Task: estimate the r2SCAN meta-GGA result for polar orthorhombic (Pca21) ZrO2 with Y on 6.25% of the cation sites, compensating vacancies on 1.56% of the O sites and uncompensated vacancies on 3.12% of the O sites (stress-free, one quasi-random Zr30Y2O61 cell, uniform polarization reversal through the tetragonal structure) (remark: the same calculation in r2SCAN+rVV10 missed its lab check; real films switch at far lower fields).
Answer: intrinsic coercive field for forward switching, from the steepest slope of the energy path 8.5 MV/cm and Ec (intrinsic, max. path slope, backward) 5.6 MV/cm

Task: estimate the r2SCAN+rVV10 result for the polar Pca2₁ phase of Hf₀.₅Zr₀.₅O₂ with 6.25 cat.% Al and compensating vacancies on 1.56% of O sites (stress-free, one quasi-random Hf15Zr15Al2O63 cell, uniform polarization reversal with oxygen crossing the cation planes, through Pbcm) (remark: this method missed its lab check; real films switch at far lower fields).
Answer: intrinsic coercive field for forward switching, from the steepest slope of the energy path 17.6 MV/cm and Ec (intrinsic, max. path slope, backward) 14.8 MV/cm

Task: estimate the r2SCAN+rVV10 result for polar orthorhombic (Pca21) Hf0.5Zr0.5O2 with Ti on 6.25% of the cation sites ((111) film at +3% biaxial strain, one quasi-random Hf15Zr15Ti2O64 cell, uniform polarization reversal with the polar and spacer layers swapping roles) (remark: this method missed its lab check; another path to the same state is lower; real films switch at far lower fields).
Answer: intrinsic coercive field for forward switching, from the steepest slope of the energy path 9.5 MV/cm and Ec (intrinsic, max. path slope, backward) 8.7 MV/cm

Q: What does r2SCAN+rVV10 give for FE o-phase ZrO₂ (Pca2_1) containing substitutional Y (12.5% of cations, filling adjacent bc cation planes in turn) and compensating O vacancies (3.12% of O sites) (stress-free, Zr28Y4O62 cell, uniform polarization reversal through the tetragonal structure) (remark: this method missed its lab check; the polar phase is strongly distorted; includes an atom's hop to another site; real films switch at far lower fields)?
A: The intrinsic coercive field for forward switching, from the steepest slope of the energy path is 7.1 MV/cm and the Ec (intrinsic, max. path slope, backward) is 6.8 MV/cm.

Task: estimate the DFT-LDA result for the polar Pca2₁ phase of Hf₀.₅Zr₀.₅O₂ with 6.25 cat.% Y and compensating vacancies on 1.56% of O sites ((111) film at +1% biaxial strain, one quasi-random Hf15Zr15Y2O63 cell, uniform polarization reversal through the tetragonal structure) (remark: the same calculation in r2SCAN+rVV10 missed its lab check; real films switch at far lower fields).
Answer: intrinsic coercive field for forward switching, from the steepest slope of the energy path 9.8 MV/cm and Ec (intrinsic, max. path slope, backward) 8.1 MV/cm

Q: What does DFT (PBEsol) give for wurtzite Al₀.₇₅Sc₀.₂₅N with 8.33% Ga on the cation sublattice ((0001) film at 0% biaxial strain, one quasi-random Al32Sc12Ga4N48 cell, uniform polarization reversal through the layered hexagonal structure) (remark: the same calculation in r2SCAN+rVV10 missed its lab check; real films switch at far lower fields)?
A: The intrinsic coercive field for forward switching, from the steepest slope of the energy path is 24.8 MV/cm and the Ec (intrinsic, max. path slope, backward) is 24.4 MV/cm.

Task: estimate the r2SCAN+rVV10 result for wurtzite GaN with 8.33% La on the cation sublattice ((0001) film at +3% biaxial strain, one quasi-random Ga44La4N48 cell, uniform polarization reversal through the layered hexagonal structure) (remark: this method missed its lab check; real films switch at far lower fields).
Answer: intrinsic coercive field for forward switching, from the steepest slope of the energy path 32.5 MV/cm and Ec (intrinsic, max. path slope, backward) 32.3 MV/cm

Q: What does DFT (PBEsol) give for wurtzite Al0.75Sc0.25N with Y on 16.7% of the cation sites ((0001) film at -1% biaxial strain, one quasi-random Al28Sc12Y8N48 cell, uniform polarization reversal through the layered hexagonal structure) (remark: the same calculation in r2SCAN+rVV10 missed its lab check; real films switch at far lower fields)?
A: The intrinsic coercive field for forward switching, from the steepest slope of the energy path is 22.1 MV/cm and the Ec (intrinsic, max. path slope, backward) is 22.6 MV/cm.

Task: estimate the DFT-LDA result for polar orthorhombic (Pca21) Hf0.5Zr0.5O2 with Y on 6.25% of the cation sites, compensating vacancies on 1.56% of the O sites and uncompensated vacancies on 1.56% of the O sites (stress-free, one quasi-random Hf15Zr15Y2O62 cell, uniform polarization reversal with the polar and spacer layers swapping roles) (remark: the same calculation in r2SCAN+rVV10 missed its lab check; an electronic state is unsure; real films switch at far lower fields).
Answer: intrinsic coercive field for forward switching, from the steepest slope of the energy path 9.0 MV/cm and Ec (intrinsic, max. path slope, backward) 11.6 MV/cm

Task: estimate the r2SCAN+rVV10 result for Ti-doped polar orthorhombic ZrO₂ (Pca2₁) with Ti on 6.25% of cation sites ((111) film at 0% biaxial strain, one quasi-random Zr30Ti2O64 cell, uniform polarization reversal through the tetragonal structure) (remark: this method missed its lab check; real films switch at far lower fields).
Answer: intrinsic coercive field for forward switching, from the steepest slope of the energy path 9.0 MV/cm and Ec (intrinsic, max. path slope, backward) 9.5 MV/cm

Task: estimate the r2SCAN+rVV10 result for polar orthorhombic (Pca21) Hf0.5Zr0.5O2 with Co on 6.25% of the cation sites and compensating vacancies on 3.12% of the O sites (stress-free, one quasi-random Hf15Zr15Co2O62 cell, uniform polarization reversal through the tetragonal structure) (remark: this method missed its lab check; the tetragonal structure is distorted; real films switch at far lower fields).
Answer: intrinsic coercive field for forward switching, from the steepest slope of the energy path 11.5 MV/cm and Ec (intrinsic, max. path slope, backward) 9.2 MV/cm

Q: What does r2SCAN meta-GGA give for Pca2_1 HfO₂:Sn with 6.25% Sn on the cation sublattice and 3.12% uncompensated O vacancies on the O sublattice (stress-free, one quasi-random Hf30Sn2O62 cell, uniform polarization reversal with oxygen crossing the cation planes, through Pbcm) (remark: the same calculation in r2SCAN+rVV10 missed its lab check; real films switch at far lower fields)?
A: The intrinsic coercive field for forward switching, from the steepest slope of the energy path is 16.7 MV/cm and the Ec (intrinsic, max. path slope, backward) is 16.8 MV/cm.

Q: What does r2SCAN meta-GGA give for wurtzite Al₀.₇₅Sc₀.₂₅N with 8.33% B on the cation sublattice ((0001) film at -3% biaxial strain, one quasi-random Al32Sc12B4N48 cell, uniform polarization reversal through the layered hexagonal structure) (remark: the same calculation in r2SCAN+rVV10 missed its lab check; real films switch at far lower fields)?
A: The intrinsic coercive field for forward switching, from the steepest slope of the energy path is 32.2 MV/cm and the Ec (intrinsic, max. path slope, backward) is 32.8 MV/cm.

Q: What does DFT (PBEsol) give for polar orthorhombic (Pca21) HfO2 ((011) film at +2% biaxial strain, uniform polarization reversal through the tetragonal structure) (remark: the same calculation in r2SCAN+rVV10 missed its lab check; the tetragonal structure is distorted; real films switch at far lower fields)?
A: The intrinsic coercive field for forward switching, from the steepest slope of the energy path is 14.7 MV/cm and the Ec (intrinsic, max. path slope, backward) is 14.7 MV/cm.

Task: estimate the DFT (PBEsol) result for La/W co-substituted Pca2₁ HfO₂ (La on 6.25% of cation sites, W on 3.12% of cation sites) (stress-free, one quasi-random Hf29La2WO64 cell, uniform polarization reversal with oxygen crossing the cation planes, through Pbcm) (remark: the same calculation in r2SCAN+rVV10 missed its lab check; real films switch at far lower fields).
Answer: intrinsic coercive field for forward switching, from the steepest slope of the energy path 18.1 MV/cm and Ec (intrinsic, max. path slope, backward) 18.1 MV/cm

Q: What does r2SCAN meta-GGA give for Zn and Zr co-doped wurtzite GaN (4.17% and 4.17% of cation sites, respectively) (stress-free, one quasi-random Ga44Zn2Zr2N48 cell, uniform polarization reversal through the layered hexagonal structure) (remark: the same calculation in r2SCAN+rVV10 missed its lab check; real films switch at far lower fields)?
A: The intrinsic coercive field for forward switching, from the steepest slope of the energy path is 34.6 MV/cm and the Ec (intrinsic, max. path slope, backward) is 34.1 MV/cm.